{"formula": "La2NiN", "sg": "Cmcm", "xc": "linear response in r2SCAN", "electron-phonon coupling strength": 0.55}
{"formula": "TiCuGa₂", "sg": "P4/mmm", "xc": "linear response in r2SCAN", "electron-phonon coupling strength": 0.22}
{"formula": "ScZr₄N₄", "sg": "I4/m", "xc": "linear response in r2SCAN", "electron-phonon coupling strength": 0.73}
{"formula": "BaSmAl4", "sg": "F-43m", "xc": "linear response in r2SCAN", "electron-phonon coupling strength": 0.50}
{"formula": "Hf4TiC5", "sg": "R-3m", "xc": "linear response in r2SCAN", "electron-phonon coupling strength": 0.21}
{"formula": "anti-CdI2-type dititanium monoxide", "xc": "linear response in r2SCAN", "electron-phonon coupling strength": 0.24}
{"formula": "Sm₂Dy₃Ga₄", "sg": "P2₁/c", "xc": "linear response in r2SCAN", "electron-phonon coupling strength": 0.52}
{"formula": "SrZn₅", "sg": "P6/mmm", "xc": "linear response in r2SCAN", "electron-phonon coupling strength": 0.49}
{"formula": "CaZrAs₂", "sg": "R-3m", "xc": "linear response in r2SCAN", "electron-phonon coupling strength": 0.17}
{"formula": "Nb₂BN", "sg": "Cmcm", "xc": "linear response in r2SCAN", "electron-phonon coupling strength": 0.58}
{"formula": "ScZr7", "sg": "P-6m2", "case": "spin-orbit: if heavy", "xc": "linear response in r2SCAN", "electron-phonon coupling strength": 0.39}
{"formula": "Ba₂CdGa₇", "sg": "P-4m2", "xc": "linear response in r2SCAN", "electron-phonon coupling strength": 0.38}
{"formula": "CaMg4Zn2", "sg": "P42/mnm", "xc": "linear response in r2SCAN", "electron-phonon coupling strength": 0.43}
{"formula": "Ti₃Si₂", "sg": "P4/mbm", "xc": "linear response in r2SCAN", "electron-phonon coupling strength": 0.32}
{"formula": "Ti₂AlC MAX phase", "xc": "linear response in r2SCAN", "electron-phonon coupling strength": 0.16}
{"formula": "RbAg₂In₉", "sg": "I4₁/amd", "xc": "linear response in r2SCAN", "electron-phonon coupling strength": 1.36}
{"formula": "LaNi₂Al₃", "sg": "Cmcm", "xc": "linear response in r2SCAN", "electron-phonon coupling strength": 0.23}
{"formula": "Sc₂Ni₁₂P₇", "sg": "P-6", "xc": "linear response in r2SCAN", "electron-phonon coupling strength": 0.37}
{"formula": "Pd₅Si₂", "sg": "C2/c", "xc": "linear response in r2SCAN", "electron-phonon coupling strength": 0.385}
{"formula": "CaSmGa₂Al₂", "sg": "Imm2", "xc": "linear response in r2SCAN", "electron-phonon coupling strength": 0.54}